DFT results

crystal, symmetry, system, theory, remark, result
monoclinic Se3Cl2, No. 14, uniaxial strain ε = -1.2% along [100], LDA, -, volume 23.3 Å³ per atom
Cd2Zn2S3Te, Pmmm, -, SevenNet-l3i5 (machine-learned potential), without LO-TO splitting, highest zone-center phonon 249 cm⁻¹